HSE predicts that Sn_{Ga} (site 3 of 4) in ordered In0.2Ga0.8P0.8As0.2 [Cm] (site fraction 1/12) has a calculated max. energy gap near E_F of 1.747 eV and a calculated E_LUMO − E_HOMO of 0.000 eV.